Computed values

A neutral Te vacancy (7-fold site) in K6MnTe4 (space group P63mc) (44-atom cell, from the pure elements) was studied in HSE06 (remark: doubtful: it includes the strain energy of another functional's geometry), where its formation energy equals 4.15 eV.
Within PBEsol, the neutral copper vacancy (VCu) (next to 10 Cu and 2 Rh) in RhCu$_{5}$ (space group R32, #155) (Cu-rich limit, 24-atom supercell) is found to have a formation energy of 1.30 eV.
Within revTPSS, a neutral tin-on-sulfur antisite defect (SnS) (site 4 of 6) in Mo$_{2}$SnS$_{6}$ (space group P3m1, #156) (supercell size: 36 atoms, reference: pure elements) (remark: doubtful: it includes the strain energy of another functional's geometry) is found to have a formation energy of 2.53 eV.
Within SevenNet-0 (machine-learned potential), a neutral hafnium-on-tantalum antisite defect (HfTa) (site 2 of 3) in HfTa$_{5}$C$_{6}$ (space group P4/mmm, #123) (supercell size: 48 atoms, reference: pure elements) is found to have a formation energy of -0.93 eV.
Within r²SCAN+D3(BJ)-ATM, a neutral aluminum-on-antimony antisite defect (AlSb) in GaAl$_{2}$As$_{2}$Sb (space group Imm2, #44) (supercell size: 30 atoms, reference: pure elements) is found to have a formation energy of 2.62 eV.
Within r²SCAN+D3(BJ)-ATM, a neutral aluminum-on-arsenic antisite defect (AlAs) (site 7 of 7) in In$_{3}$Al$_{5}$PAs$_{7}$ (space group Cm, #8) (supercell size: 48 atoms, reference: pure elements) (remark: doubtful: it includes the strain energy of another functional's geometry) is found to have a formation energy of 4.00 eV.
Within r²SCAN, the neutral silver vacancy (VAg) in PtAgCu$_{6}$ (space group P4/mmm, #123) (supercell size: 32 atoms, reference: pure elements) is found to have a formation energy of 1.35 eV.
Neutral interstitial aluminum (Al$_\text{i}$) in La$_{2}$Ir$_{3}$CuAl$_{4}$ (space group C222, #21) (supercell size: 30 atoms, reference: pure elements) was studied in rev-vdW-DF2 (remark: doubtful: it includes the strain energy of another functional's geometry), where its formation energy equals 1.64 eV.
Within r²SCAN, a neutral O interstitial in Rh3Pt (space group I4/mmm) (32-atom cell, Pt-rich) is found to have a formation energy of 1.42 eV.
The neutral lithium vacancy (VLi) in LiBaP (space group P6$_{3}$/mmc, #194) (supercell size: 24 atoms, reference: pure elements) was studied in SevenNet-0 (machine-learned potential), where its formation energy equals 0.94 eV.
Within PBEsol, neutral interstitial aluminum (Al$_\text{i}$) in Ba$_{3}$Au$_{4}$Al$_{4}$ (space group I-42m, #121) (supercell size: 33 atoms, reference: pure elements) is found to have a formation energy of 1.18 eV.
A neutral silver-on-iodine antisite defect (AgI) in Ba$_{2}$AgO$_{6}$I (space group R-3, #148) (supercell size: 40 atoms, reference: pure elements) was studied in PBEsol (remark: doubtful), where its formation energy equals 4.31 eV.
Within r²SCAN+rVV10+SOC, a neutral hafnium-on-magnesium antisite defect (HfMg) in MgSc$_{2}$Hf (space group P4/mmm, #123) (supercell size: 48 atoms, reference: pure elements) (remark: doubtful: it includes the strain energy of another functional's geometry) is found to have a formation energy of 1.37 eV.
Within BLYP, the neutral strontium vacancy (VSr) (9-fold site) in Sr$_{2}$LaCoMnO$_{7}$ (space group I4mm, #107) (supercell size: 48 atoms, reference: pure elements) (remark: doubtful: it includes the strain energy of another functional's geometry) is found to have a formation energy of 6.03 eV.
A neutral Cd-on-S antisite (next to 1 Be) in BeCd3S2Te2 (space group R3m) (32-atom cell, from the pure elements) was studied in PBEsol, where its formation energy equals 3.94 eV.
The neutral zinc vacancy (VZn) in SnZnGe$_{2}$O$_{6}$ (space group R3, #146) (supercell size: 40 atoms, reference: pure elements) was studied in r²SCAN, where its formation energy equals 0.44 eV.